First-principles data

We ran DFT-PBEsol on In-substituted wurtzite AlN (16.7% cation-site substitution) ((0001) film, εxx = εyy = +2%, single SQS cell (Al40In8N48)) (remark: not checked against measurements) and found that its low-frequency dielectric constant for E ⊥ c, clamped cell is 9.38 and its static dielectric constant parallel to c at constant strain, ε∥^S is 10.93.
We ran r²SCAN+rVV10 on wurtzite Al0.83Sc0.17N with Ga on 50% of the cation sites (stress-free, one quasi-random Ga24Al16Sc8N48 cell) and found that its low-frequency dielectric constant for E ⊥ c, clamped cell is 9.52 and its static dielectric constant parallel to c at constant strain, ε∥^S is 11.22.
We ran DFT-PBEsol on Gd-substituted wurtzite AlN (33.3% cation-site substitution) ((0001) film, εxx = εyy = +2%, single SQS cell (Al32Gd16N48)) (remark: not checked against measurements) and found that its low-frequency dielectric constant for E ⊥ c, clamped cell is 11.70 and its static dielectric constant parallel to c at constant strain, ε∥^S is 15.72.
We ran r²SCAN+rVV10 on Hf-doped wurtzite GaN with Hf on 18.8% of cation sites and charge-compensating vacancies on 6.25% of cation sites (0 GPa, Ga36Hf9N48 quasirandom supercell, single configuration) (remark: not checked against measurements) and found that its low-frequency dielectric constant for E ⊥ c, clamped cell is 10.49 and its static dielectric constant parallel to c at constant strain, ε∥^S is 15.61.
When wurtzite ZnO co-doped with Na (8.33% of cation sites) and Al (8.33% of cation sites) (0 GPa, Zn40Na4Al4O48 quasirandom supercell, single configuration) is calculated with r²SCAN+rVV10 (remark: not checked against measurements), the low-frequency dielectric constant for E ⊥ c, clamped cell is 8.64 and the static dielectric constant parallel to c at constant strain, ε∥^S is 9.49.
When Sc-doped wurtzite AlN with Sc on 41.7% of cation sites, filling adjacent (0001) planes one after another (Al28Sc20N48 supercell, cell shape and volume relaxed to zero stress) is calculated with DFT-r2SCAN, the low-frequency dielectric constant for E ⊥ c, clamped cell is 10.10 and the static dielectric constant parallel to c at constant strain, ε∥^S is 11.45.
We ran DFT-HSE06 on Yb-substituted wurtzite AlN (16.7% cation-site substitution) (0 GPa, Al40Yb8N48 quasirandom supercell, single configuration) and found that its low-frequency dielectric constant for E ⊥ c, clamped cell is 8.60 and its static dielectric constant parallel to c at constant strain, ε∥^S is 10.85.
When B-substituted wurtzite Al0.67Sc0.33N (12.5% cation-site substitution) (0 GPa, Al26Sc16B6N48 quasirandom supercell, single configuration) is calculated with DFT-r2SCAN, the low-frequency dielectric constant for E ⊥ c, clamped cell is 10.62 and the static dielectric constant parallel to c at constant strain, ε∥^S is 16.46.
We ran DFT-HSE06 on wurtzite AlN with La on 8.33% of the cation sites, with the dopants filling adjacent basal planes in turn (stress-free, Al44La4N48 cell) and found that its low-frequency dielectric constant for E ⊥ c, clamped cell is 9.49 and its static dielectric constant parallel to c at constant strain, ε∥^S is 10.79.
We ran DFT (LDA) on La-substituted wurtzite Al0.67Sc0.33N (4.17% cation-site substitution) (0 GPa, Al30Sc16La2N48 quasirandom supercell, single configuration) and found that its low-frequency dielectric constant for E ⊥ c, clamped cell is 10.77 and its static dielectric constant parallel to c at constant strain, ε∥^S is 15.16.
We ran r²SCAN+rVV10 on wurtzite AlN co-doped with Ca (8.33% of cation sites) and Zr (8.33% of cation sites) ((0001) film, εxx = εyy = +3%, single SQS cell (Al40Ca4Zr4N48)) (remark: not checked against measurements) and found that its low-frequency dielectric constant for E ⊥ c, clamped cell is 9.60 and its static dielectric constant parallel to c at constant strain, ε∥^S is 12.38.
We ran r²SCAN+rVV10 on Ce-doped wurtzite Zn0.67Mg0.33O with Ce on 4.17% of cation sites and charge-compensating vacancies on 4.17% of cation sites (0 GPa, Zn28Mg16Ce2O48 quasirandom supercell, single configuration) (remark: not checked against measurements) and found that its low-frequency dielectric constant for E ⊥ c, clamped cell is 8.06 and its static dielectric constant parallel to c at constant strain, ε∥^S is 11.63.